Computed values

CaLa₂Ru (P4/mmm, tetragonal); GGA-PBEsol; frequency of the lowest Γ-point optical mode (negative values denote imaginary frequencies): 44.18 1/cm
Cu₂SiS₃ (Cmc2₁, orthorhombic), [100] axis strained by +2%, remaining dimensions unchanged; GGA-PBEsol; frequency of the lowest Γ-point optical mode (negative values denote imaginary frequencies): 66.60 1/cm; average ε∞: 9.120; zero-frequency electronic refractive index (directional average): 3.020
Cs2MgZnSTe2 (Cm); PET-OMAD-S (machine-learned potential); frequency of the lowest Γ-point optical mode (negative values denote imaginary frequencies): 42.95 1/cm
ordered In₀.₅Al₀.₅P₀.₂₅Sb₀.₇₅ (P-4m2, tetragonal); r2SCAN meta-GGA; frequency of the lowest Γ-point optical mode (negative values denote imaginary frequencies): 48.99 1/cm
ReFeCo (P3m1, trigonal); r2SCAN meta-GGA (remark: doubtful); frequency of the lowest Γ-point optical mode (negative values denote imaginary frequencies): 70.06 1/cm
rutile vanadium(IV) oxide (P4₂/mnm, tetragonal); HSEsol (remark: doubtful: the result may have an error that comes from the set-up or the analysis); frequency of the lowest Γ-point optical mode (negative values denote imaginary frequencies): -420.0 1/cm
Ti2MoSn (P4/mmm); HSE06 hybrid DFT; frequency of the lowest Γ-point optical mode (negative values denote imaginary frequencies): 145.2 1/cm
CdAu₂Sn (Pm, monoclinic); SevenNet-l3i5 (machine-learned potential) (remark: doubtful: it relaxed to a cell whose proportions differ from the given one's by over 8%); frequency of the lowest Γ-point optical mode (negative values denote imaginary frequencies): 32.66 1/cm
WNi₂ (Immm, orthorhombic), under biaxial strain of -2% in the (001) plane; SevenNet-0 (machine-learned potential); frequency of the lowest Γ-point optical mode (negative values denote imaginary frequencies): 140.1 1/cm
InNi₂Sn (P4/mmm, tetragonal); HSE06 hybrid DFT; frequency of the lowest Γ-point optical mode (negative values denote imaginary frequencies): 56.72 1/cm
SrCd₂F₆ (P-31m, trigonal); vdW-DF3-opt2; frequency of the lowest Γ-point optical mode (negative values denote imaginary frequencies): 50.40 1/cm
Sn3GeSi2 (Imm2); DFT-LDA; frequency of the lowest Γ-point optical mode (negative values denote imaginary frequencies): 51.99 1/cm
CdAsS₂Br (C2/m, monoclinic); DFT-LDA; frequency of the lowest Γ-point optical mode (negative values denote imaginary frequencies): 11.45 1/cm
Na₅H₄Cl (Immm, orthorhombic); SOGGA; frequency of the lowest Γ-point optical mode (negative values denote imaginary frequencies): -36.71 1/cm; average ε∞: 3.120; zero-frequency electronic refractive index (directional average): 1.766
ordered Mg₀.₂₅Hg₀.₂₅Zn₀.₅Te (P3m1, trigonal); MACE-MPA-0+D3(BJ) (machine-learned potential); frequency of the lowest Γ-point optical mode (negative values denote imaginary frequencies): 24.67 1/cm
Hf₆N₂O (P-31m, trigonal); HISS; frequency of the lowest Γ-point optical mode (negative values denote imaginary frequencies): 112.3 1/cm
ordered HgS₀.₂₅Se₀.₇₅ (Cm, monoclinic); r2SCAN meta-GGA; frequency of the lowest Γ-point optical mode (negative values denote imaginary frequencies): 15.99 1/cm
NaCuHgSnSe₄ (I-4, tetragonal); PET-MAD-S 1.6 (machine-learned potential); frequency of the lowest Γ-point optical mode (negative values denote imaginary frequencies): 36.89 1/cm
LiSnAs (P6₃mc, hexagonal); PET-OMAD-S (machine-learned potential) (remark: doubtful: it relaxed to a cell whose proportions differ from the given one's by over 8%); frequency of the lowest Γ-point optical mode (negative values denote imaginary frequencies): 70.06 1/cm
La₂SeF₂Cl₂ (R-3m, rhombohedral), [1-100] axis strained uniaxially by -1.2%; rVV10; frequency of the lowest Γ-point optical mode (negative values denote imaginary frequencies): 54.27 1/cm
ordered ZnS₀.₄Se₀.₄Te₀.₂ (R3m, rhombohedral), under biaxial strain of +3% in the (10-10) plane; r2SCAN meta-GGA; frequency of the lowest Γ-point optical mode (negative values denote imaginary frequencies): 36.39 1/cm
ZrNbN2 (Pmma); HSE06 hybrid DFT; frequency of the lowest Γ-point optical mode (negative values denote imaginary frequencies): 145.0 1/cm
Al₆WO₁₂ (R-3, rhombohedral); r2SCAN meta-GGA; frequency of the lowest Γ-point optical mode (negative values denote imaginary frequencies): 191.2 1/cm
RbIn₂ClBr₂ (I4/mmm, tetragonal); r2SCAN meta-GGA; frequency of the lowest Γ-point optical mode (negative values denote imaginary frequencies): 10.50 1/cm; average ε∞: 4.383; zero-frequency electronic refractive index (directional average): 2.094